Cs2MoCl6 (Fm-3m) by DFT-PBEsol -> DOS near EF (about ±0.2 eV) 0.731 states/eV per atom, spin polarization near the Fermi level 100 %, G_VRH 5.62 GPa, aggregate Young's modulus Y (VRH) 14.55 GPa, C11 16.87 GPa, C12 9.31 GPa
tetragonal SrVAs₂ (#139) by DFT-PBE (remark: doubtful) -> DOS near EF (about ±0.2 eV) 0.624 states/eV per atom
tetragonal Mo₂Nb₂CN₃ (#139), at a pressure of 10 GPa by DFT-PBEsol -> DOS near EF (about ±0.2 eV) 0.534 states/eV per atom
cubic AgAl (#227) by revPBE -> DOS near EF (about ±0.2 eV) 0.444 states/eV per atom, avg. Fermi velocity vF 9.232 10⁵ m/s
tetragonal Pd₃Au (#139) by DFT-PBEsol -> DOS near EF (about ±0.2 eV) 1.398 states/eV per atom
tetragonal PbZnSSe (#123) by DFT-r2SCAN -> DOS near EF (about ±0.2 eV) 0.172 states/eV per atom, avg. Fermi velocity vF 7.761 10⁵ m/s
orthorhombic HfMoNi (#74), (001) plane strained biaxially by -1% by DFT-PBEsol -> DOS near EF (about ±0.2 eV) 1.030 states/eV per atom, strain energy per atom 2.686 meV/atom, average in-plane normal stress (+ tensile, − compressive) -2.958 GPa
rhombohedral ordered Hf₀.₈Zr₀.₂N (#166), (010) plane strained biaxially by +1% by DFT-PBEsol -> DOS near EF (about ±0.2 eV) 0.310 states/eV per atom, strain energy per atom 3.887 meV/atom, average in-plane normal stress (+ tensile, − compressive) 5.331 GPa
monoclinic TiNbN₂ (#12), [010] axis strained by +1.5%, remaining dimensions unchanged by rSCAN -> DOS near EF (about ±0.2 eV) 0.397 states/eV per atom, strain energy per atom 3.239 meV/atom, stress along the uniaxial loading direction (positive for tension) 7.350 GPa
LaInN2 (P4/mmm), at 6 GPa by WC -> DOS near EF (about ±0.2 eV) 0.313 states/eV per atom, avg. Fermi velocity vF 3.121 10⁵ m/s
tetragonal AgCu (#123), uniaxially strained by -1.5% along [001] by DFT-PBEsol -> DOS near EF (about ±0.2 eV) 0.292 states/eV per atom, avg. Fermi velocity vF 9.991 10⁵ m/s
orthorhombic Pt₃Zn₃Sb₂ (#25), at a pressure of 8 GPa by optB88-vdW -> DOS near EF (about ±0.2 eV) 0.403 states/eV per atom
hexagonal Ti₃Co₃GeSi₂ (#174) by PW91 -> DOS near EF (about ±0.2 eV) 0.810 states/eV per atom, spin polarization near the Fermi level 4.82 %, largest local magnetic moment (spin contribution) 0.131 μ_B
tetragonal Sr₂TiNbO₆ (#123) by revPBE -> DOS near EF (about ±0.2 eV) 0.195 states/eV per atom
monoclinic SrHf₅ (#10), [010] axis strained by +2.25%, remaining dimensions unchanged by DFT-r2SCAN -> DOS near EF (about ±0.2 eV) 1.140 states/eV per atom, strain energy per atom 5.100 meV/atom, stress along the uniaxial loading direction (positive for tension) 3.011 GPa
cubic AuZn₂ (#225), same cell size and shape as AuAl₂ by WC -> DOS near EF (about ±0.2 eV) 0.360 states/eV per atom, avg. Fermi velocity vF 11.38 10⁵ m/s